At the HISS level, a missing hafnium atom in m-HfO2 (total magnetic moment 0 μB for q = -2 and 1 μB for q = -3, metastable configuration at q = -2) (remark: one charge is never the lowest (negative U); a lower electronic state was found; such values missed their lab check) shows a relaxation energy (charge -2, from the geometry of charge -3) of 3.03 eV and a relaxation energy (charge -3, from the geometry of charge -2) of 5.03 eV.